Computed values

When the reaction Ti(N(CH3)2)2Cl* → Ti(N(CH3)2)2* + Cl* on Al-terminated Al3Ti(110) is calculated with r²SCAN+rVV10//rev-vdW-DF2 (remark: the same calculation in rev-vdW-DF2 missed its lab check; may include the slab's own magnetism), the activation barrier from the adsorbed reactant is 0.38 eV. We ran DFT-PBEsol on an anatase TiO2 supercell of 8 formula units with 2 Ti replaced by Ba and 2 O vacancies (stress-free P-1 cell, most stable atomic arrangement found, axes from the ideal anatase lattice (a ≤ b), evaluated for a single domain at 0 K with strain clamped) (remark: the same calculation in r2SCAN+rVV10 missed its lab check; the anatase cell is probably only metastable) and found that its lowest principal static permittivity is 12.5, its middle principal static permittivity is 17.8 and its highest principal static permittivity is 19.4.